First-principles data

vdW-DF-cx predicts that tetragonal BaTiO3 (space group P4mm) (+1% uniaxial strain along [001]) has an energy relative to the unstrained cell of 0.380 meV/atom and a uniaxial stress, positive in tension of 0.990 GPa.
DFT (PBE) gives rhombohedral In4AlAs5 (space group R3m, no. 160) a volume of 28.3 Å³ per atom.
PET-MAD-S 1.6 (machine-learned potential) gives rhombohedral Nb4ZrCN4 (space group R3m, no. 160) (at 7.5 GPa) a volume of 11.0 Å³ per atom.
DFT (r2SCAN) predicts that cubic MoV2 (space group Fd-3m, no. 227) has a volume of 14.2 Å³ per atom.